Calculated properties

Task: estimate the DFT-r2SCAN result for Pb3Sn3S2Se4 (P-3m1, trigonal).
Answer: polycrystalline shear modulus in the Voigt-Reuss-Hill approximation 30.68 GPa, isotropic Young's modulus in the Voigt–Reuss–Hill (VRH) scheme 77.30 GPa, C11 92.11 GPa, C12 27.19 GPa, C13 41.24 GPa and C33 78.91 GPa

Q: What does MACE-MPA-0 (machine-learned potential) give for YZr7 (Immm)?
A: The polycrystalline shear modulus in the Voigt-Reuss-Hill approximation is 35.13 GPa, the isotropic Young's modulus in the Voigt–Reuss–Hill (VRH) scheme is 91.69 GPa, the ν_VRH is 0.305, the aggregate compressional wave velocity V_P is 4.477 km s⁻¹, the transverse elastic wave velocity in the polycrystal is 2.371 km s⁻¹ and the elastic-constant Debye temperature T_D is 272.9 K.

Task: estimate the PET-MAD-S 1.6 (machine-learned potential) result for Zr7AlN2 (Fm-3m, cubic).
Answer: polycrystalline shear modulus in the Voigt-Reuss-Hill approximation 65.47 GPa, isotropic Young's modulus in the Voigt–Reuss–Hill (VRH) scheme 167.9 GPa, C11 221.2 GPa, C12 81.97 GPa, C44 62.84 GPa and ν_VRH 0.282

Task: estimate the SevenNet-l3i5 (machine-learned potential) result for NbCoSi (R-3m, rhombohedral).
Answer: polycrystalline shear modulus in the Voigt-Reuss-Hill approximation 44.91 GPa, isotropic Young's modulus in the Voigt–Reuss–Hill (VRH) scheme 122.6 GPa, C11 227.2 GPa, C12 148.6 GPa, C13 120.6 GPa and C33 164.9 GPa

Task: estimate the MACE-MPA-0 (machine-learned potential) result for Hf4Mn2Fe3Co3 (C2/m, monoclinic).
Answer: polycrystalline shear modulus in the Voigt-Reuss-Hill approximation 65.99 GPa, isotropic Young's modulus in the Voigt–Reuss–Hill (VRH) scheme 173.9 GPa, ΔE relative to the P-1 configuration 1.564 meV atom⁻¹, ν_VRH 0.318, aggregate compressional wave velocity V_P 4.633 km s⁻¹ and transverse elastic wave velocity in the polycrystal 2.395 km s⁻¹

Q: What does MACE-MPA-0 (machine-learned potential) give for B6P3BiSb2 (P3m1, trigonal)?
A: The polycrystalline shear modulus in the Voigt-Reuss-Hill approximation is 57.82 GPa, the isotropic Young's modulus in the Voigt–Reuss–Hill (VRH) scheme is 152.7 GPa, the C11 is 209.2 GPa, the C12 is 96.71 GPa, the C13 is 100.7 GPa and the C33 is 268.2 GPa.

Q: What does DFT (LDA) give for SrWF6 (R-3m, rhombohedral) (remark: doubtful: the cell is unstable against strain in DFT)?
A: The polycrystalline shear modulus in the Voigt-Reuss-Hill approximation is 22.33 GPa, the isotropic Young's modulus in the Voigt–Reuss–Hill (VRH) scheme is 62.32 GPa, the C11 is 140.7 GPa, the C12 is 77.10 GPa, the C13 is 67.94 GPa and the C33 is 191.8 GPa.

Task: estimate the PET-OMat-S (machine-learned potential) result for Na4NiO4 (C2/m, monoclinic).
Answer: polycrystalline shear modulus in the Voigt-Reuss-Hill approximation 12.78 GPa, isotropic Young's modulus in the Voigt–Reuss–Hill (VRH) scheme 34.27 GPa, ν_VRH 0.341, aggregate compressional wave velocity V_P 4.281 km s⁻¹, transverse elastic wave velocity in the polycrystal 2.104 km s⁻¹ and elastic-constant Debye temperature T_D 293.8 K

Task: estimate the PET-MAD-S 1.6 (machine-learned potential) result for In6P3AsSb2 (P3m1, trigonal).
Answer: polycrystalline shear modulus in the Voigt-Reuss-Hill approximation 25.27 GPa, isotropic Young's modulus in the Voigt–Reuss–Hill (VRH) scheme 65.69 GPa, C11 91.47 GPa, C12 37.47 GPa, C13 32.16 GPa and C33 105.4 GPa

Q: What does PET-OMat-S (machine-learned potential) give for Na2MgH4 (I4/mmm, tetragonal)?
A: The polycrystalline shear modulus in the Voigt-Reuss-Hill approximation is 21.67 GPa, the isotropic Young's modulus in the Voigt–Reuss–Hill (VRH) scheme is 52.65 GPa, the C11 is 57.50 GPa, the C12 is 13.80 GPa, the C13 is 19.50 GPa and the C33 is 56.34 GPa.

Q: What does MACE-MPA-0 (machine-learned potential) give for Pb3CdS2Se2 (R-3m, rhombohedral)?
A: The polycrystalline shear modulus in the Voigt-Reuss-Hill approximation is 14.58 GPa, the isotropic Young's modulus in the Voigt–Reuss–Hill (VRH) scheme is 39.93 GPa, the C11 is 62.99 GPa, the C12 is 46.30 GPa, the C13 is 40.93 GPa and the C33 is 74.87 GPa.

Q: What does PET-OMAD-S (machine-learned potential) give for PtPd4Cu3 (Pmmm, orthorhombic)?
A: The polycrystalline shear modulus in the Voigt-Reuss-Hill approximation is 55.09 GPa, the isotropic Young's modulus in the Voigt–Reuss–Hill (VRH) scheme is 150.5 GPa, the ν_VRH is 0.366, the aggregate compressional wave velocity V_P is 4.568 km s⁻¹, the transverse elastic wave velocity in the polycrystal is 2.101 km s⁻¹ and the elastic-constant Debye temperature T_D is 296.0 K.